DFT results

Compound & Space group & Method & Magnetic moment per atom [μB per atom] \\
\hline
Ga2 Mg4 Ni3 O10 & P-1 & HSE & 0.0 \\